First-principles data

## Sr3Hg (space group Fm-3m), on the lattice of Sr3In
LDA+SOC results
calculated energy gap: 0.00 eV

## L12 NbRu3, at 10 GPa
rVV10 results
remark: without LO-TO splitting
highest optical phonon frequency at Γ: 225 cm-1

## defect chalcopyrite HgGa2Se4, +1.5% uniaxial strain along [001], other dimensions held
PBEsol results
frequency of the lowest Γ-point optical mode (negative values denote imaginary frequencies): 49.49 cm-1

## CSi9 (space group Cm)
PBE results
density ρ: 2.426 g/cm3
mean nearest-neighbour distance: 2.192 Å
a-axis lattice constant: 12.30 Å
unit-cell edge length b: 3.709 Å
c-axis lattice parameter: 9.124 Å
β (conventional cell): 119.5 degrees